Simulation summary

Crystal; Space group; System; Theory; Remark; Surface formation energy [J/m²]
(001) CoAs₂ surface; P2₁/c; 8.0 Å film; PET-OMat-S (machine-learned potential); -; 0.80
(100) ordered GaP₀.₅As₀.₅ surface; P4̄m2; 5.9 Å film; PBEsol+D3; doubtful: it includes the strain energy of another functional's geometry; 1.02